Calculated properties

Crystal	Symmetry	System	Method	Ionization energy [eV]
monoclinic Cl2O2Pb2Sr	C2/m, #12	free-standing 2D crystal, 1 layer	rVV10	6.2